Calculated properties

tetragonal Cu3AsSe4 in I-42m, no. 121, Cl replacing Se (Cl(Se)), substituted fraction x = 1/16 by HSE06 => DOS within ~0.4 eV of EF 0.234 states/eV per atom